{"formula": "C14H22Cu3O16S2", "sg": "P-1", "xc": "r2SCAN+rVV10", "heat of formation [eV atom⁻¹]": -0.66}
{"formula": "KBiP₂S₇", "sg": "No. 14", "xc": "r2SCAN+rVV10", "electron effective mass along a direction 8° from the reciprocal axis c* [m0]": 0.83, "electron effective mass along b [m0]": 1.8, "m_e* (8° from [100]) [m0]": 3.1}
{"formula": "ZnSnAsP", "sg": "No. 9", "xc": "DFT (r2SCAN)", "main component V_zz of the EFG tensor at Zn [×10²¹ V/m²]": -1.67, "η of the EFG at Zn": 0.80, "Zn quadrupolar coupling magnitude [MHz]": 4.93, "position of the highest-frequency peak in the zinc NQR spectrum [MHz]": 1.35, "main component V_zz of the EFG tensor at Sn [×10²¹ V/m²]": 0.47, "η of the EFG at Sn": 0.30}
{"formula": "Mg₁₄GaSn", "sg": "No. 38", "xc": "DFT (r2SCAN)", "n(Ga 4s) per atom summed over filled states": 1.7, "occupied Ga 4s band centre relative to E_F [eV]": -5.73, "n(Ga 4p) per atom summed over filled states": 3.1, "occupied Ga 4p band centre relative to E_F [eV]": -2.78, "n(Sn 5s) per atom summed over filled states": 1.8, "occupied Sn 5s band centre relative to E_F [eV]": -7.40}
{"formula": "PdIrVS₄", "sg": "No. 74", "xc": "hybrid DFT (HSE06)", "calculated VBM–CBM gap [eV]": 0.00}
{"formula": "CaBiMn₂O₆", "sg": "No. 31", "xc": "r2SCAN+U", "atomic volume [Å³/atom]": 11.2}
{"formula": "K₂AgAuH₆", "sg": "No. 139", "xc": "DFT (r2SCAN)", "average Bader volume of K [Å3]": 20.6, "average Bader volume of Ag [Å3]": 24.4, "average Bader volume of Au [Å3]": 25.6, "average Bader volume of H [Å3]": 8.7}
{"formula": "Ti₆Sn₂As", "sg": "No. 189", "case": "119Sn Mössbauer resonance", "xc": "DFT (r2SCAN)", "δ(Sn) relative to CaSnO₃ or SnO₂ [mm/s]": 1.72, "quadrupole splitting ΔE_Q of Sn [mm/s]": -1.10, "main component V_zz of the EFG tensor at Sn [×10²¹ V/m²]": 13.2, "η of the EFG at Sn": 0.00}
{"formula": "LaTaIr2Al", "sg": "I-4m2", "xc": "DFT (r2SCAN)", "ω_p [eV]": 3.45, "root-mean-square Fermi velocity [×10⁵ m/s]": 2.68, "ρ·λ [×10⁻¹⁶ Ω m²]": 12.1, "plasma frequency along the direction where it is lowest [eV]": 2.59, "maximum Drude plasma frequency [eV]": 3.81, "product of resistivity and electron mean free path along the most favourable axis [×10⁻¹⁶ Ω m²]": 10.2}
{"formula": "Y₂Ni₄InSn₃", "sg": "No. 115", "xc": "DFT (r2SCAN)", "average Bader volume of Y [Å3]": 16.7, "average Bader volume of Ni [Å3]": 16.9, "average Bader volume of In [Å3]": 20.6, "average Bader volume of Sn [Å3]": 23.0}
{"formula": "CsSrRhF₆", "sg": "No. 74", "xc": "DFT (r2SCAN)", "average Bader volume of Cs [Å3]": 36.2, "average Bader volume of Sr [Å3]": 16.9, "average Bader volume of Rh [Å3]": 12.4, "average Bader volume of F [Å3]": 15.5}
{"formula": "Yb₃Os₂O₁₀", "sg": "No. 12", "xc": "DFT (r2SCAN)", "minimum osmium–oxygen bond distance d_min [Å]": 1.88, "minimum ytterbium–oxygen bond distance d_min [Å]": 2.26}
{"formula": "TiMnIrGe", "sg": "No. 216", "xc": "DFT (r2SCAN)", "electron DOS effective mass [m0]": 1.2, "effective conduction band density of states (300 K) [cm^-3]": 3.5e+19, "ΔE to next CB [eV]": 0.29, "effective mass of a hole (m*_h) [m0]": 0.43, "hole density-of-states effective mass [m0]": 0.84, "effective DOS N_v (T = 300 K) [cm^-3]": 1.9e+19}
{"formula": "Ti₆PdGaN₂", "sg": "No. 225", "xc": "DFT (r2SCAN)", "density of states at the Fermi level [per eV per atom]": 0.77}
{"formula": "HfS₂", "sg": "No. 227", "xc": "DFT (r2SCAN)", "bulk modulus B [GPa]": 47.9, "expt.": "HfS2 (P-3m1): bulk modulus 31.9 GPa"}
{"formula": "Pr₂GeBrCl", "sg": "No. 156", "xc": "r2SCAN+rVV10 shifted to the HSE06 gap", "remark": "4f levels left out", "calculated offset of the absorption onset above the band gap [eV]": 0.32, "energy at which direct absorption first reaches 10 per micrometre [eV]": 0.85, "ideal solar cell efficiency for a 0.5 μm thick absorber with direct absorption only [%]": 10.0}